Simulation summary

Q: What does r2SCAN+rVV10 give for a freestanding HfO₂ membrane with (112) faces and 8 cation layers, derived from the tetragonal P42/nmc polymorph (reference cell for hkl: 3.6 × 3.6 × 5.2 Å, adsorbate loading per face: 1 HF per 36 Å²) (remark: not checked against measurements; it may have no barrier to the lower form; only metastable)?
A: The abs. shear surface stress (along the 5.04 Å cell axis) is 0.77 N/m.